Simulation summary

Mo [No. 229], $\mathrm{Ar_{i}}$ migration, under 1 bar of Ar, as if the solution stayed dilute and no compound formed / r²SCAN + harmonic transition-state theory (remark: not checked against measurements) / log10 P (permeability in atoms/m/s, T = 100 °C): -161.9 / log10 P (permeability in atoms/m/s, T = 400 °C): -83.0 / log10 P (permeability in atoms/m/s, T = 800 °C): -46.4
Al2 Cu1 [No. 140], $\mathrm{B_{i}}$ migration, in the fastest direction, along [001], under 1 bar each of B2H6 and H2, as if the solution stayed dilute and no compound formed / r²SCAN+rVV10 + harmonic transition-state theory on rescaled r²SCAN geometries and vibrations (remark: not checked against measurements; beyond the dilute limit, so only a formal value) / log10 P (permeability in atoms/m/s, T = 400 °C): 18.1 / log10 P (permeability in atoms/m/s, T = 800 °C): 21.7
N1 W1 [No. 221], $\mathrm{F_{i}}$ migration, at rest F takes a site of N and pushes that atom out, under 1 bar each of HF and H2, as if the solution stayed dilute and no compound formed / r²SCAN + harmonic transition-state theory (remark: not checked against measurements; the lowest interstitial has a host atom off its site, which may take a high barrier to reach; in the undisturbed crystal it would dissolve less, bind to vacancies much more strongly and perhaps move faster; a lower path may have been missed; reaching this path from the most stable site may cost more) / log10 P (permeability in atoms/m/s, T = 100 °C): -67.2 / log10 P (permeability in atoms/m/s, T = 400 °C): -29.5 / log10 P (permeability in atoms/m/s, T = 800 °C): -11.9
Al3 Ti1 [No. 139], $\mathrm{O_{i}}$ migration, in the fastest direction, nearly isotropic, under 1 bar of O2, as if the solution stayed dilute and no compound formed / r²SCAN + harmonic transition-state theory (remark: not checked against measurements; beyond the dilute limit, so only a formal value) / log10 P (permeability in atoms/m/s, T = 100 °C): 43.8 / log10 P (permeability in atoms/m/s, T = 400 °C): 32.2 / log10 P (permeability in atoms/m/s, T = 800 °C): 27.1
Al1 Rh1 [No. 221], $\mathrm{N_{i}}$ migration, under 1 bar each of NH3 and H2, as if the solution stayed dilute and no compound formed / PBEsol + harmonic transition-state theory on rescaled r²SCAN geometries and vibrations (remark: not checked against measurements) / log10 P (permeability in atoms/m/s, T = 100 °C): -26.5 / log10 P (permeability in atoms/m/s, T = 400 °C): -4.1 / log10 P (permeability in atoms/m/s, T = 800 °C): 6.5
Al [No. 225], $\mathrm{B_{i}}$ migration, under 1 bar each of B2H6 and H2, as if the solution stayed dilute and no compound formed / PBEsol + harmonic transition-state theory on rescaled r²SCAN geometries and vibrations (remark: the same calculation in r2SCAN missed its lab check on diffusivities) / log10 P (permeability in atoms/m/s, T = 100 °C): -2.0 / log10 P (permeability in atoms/m/s, T = 400 °C): 11.5
NiAl [Pm-3m], Ar migration by the interstitial mechanism, under 1 bar of Ar, as if the solution stayed dilute and no compound formed / PBEsol + harmonic transition-state theory on rescaled r²SCAN geometries and vibrations (remark: not checked against measurements; the small cell strains the interstitial, raising its energy; the small cell strains the saddle, raising its energy) / log10 P (permeability in atoms/m/s, T = 100 °C): -134.2 / log10 P (permeability in atoms/m/s, T = 400 °C): -67.5 / log10 P (permeability in atoms/m/s, T = 800 °C): -36.6
Ru [P63/mmc], N migration by the interstitial mechanism, in the fastest direction, along [001], under 1 bar of N2, as if the solution stayed dilute and no compound formed / RPBE + harmonic transition-state theory on rescaled r²SCAN geometries and vibrations (remark: the same calculation in r2SCAN missed its lab check on diffusivities) / log10 P (permeability in atoms/m/s, T = 100 °C): -23.0 / log10 P (permeability in atoms/m/s, T = 400 °C): -4.8 / log10 P (permeability in atoms/m/s, T = 800 °C): 3.7